Simulation summary

rhombohedral Y6B (R-3m)
functional: r2SCAN
formation energy: -0.09 eV/atom

cubic Rh3F4 (Pm-3n)
functional: r2SCAN
formation energy: -0.95 eV/atom

rhombohedral AcFeNi2 (R-3m)
functional: PBEsol
formation energy: -0.12 eV/atom

tetragonal RhAu2Al6 (I4/mmm)
functional: r2SCAN
formation energy: -0.56 eV/atom

orthorhombic InGa3O6 (Pna2_1)
functional: r2SCAN
formation energy: -2.01 eV/atom

orthorhombic Lu2Zn2O5 (Pca2_1)
functional: r2SCAN
formation energy: -2.81 eV/atom

tetragonal Sc4Si (P-42_1c)
functional: r2SCAN
formation energy: -0.27 eV/atom

cubic BaMoO3
functional: vdW-DF3-opt2
formation energy: -2.65 eV/atom
expt.: formation enthalpy = -289 kcal/mol, or -2.506 eV/atom (298 K)

monoclinic TbZrVO6 (P2/c)
functional: r2SCAN
formation energy: -3.42 eV/atom

PrEuTiO4 (P21)
functional: r²SCAN+U
formation energy: -3.36 eV/atom

tetragonal MnFeRuSn (I-4m2)
functional: r2SCAN
formation energy: -0.02 eV/atom

monoclinic MnCrOF2 (P2_1)
functional: r²SCAN+U
formation energy: -2.48 eV/atom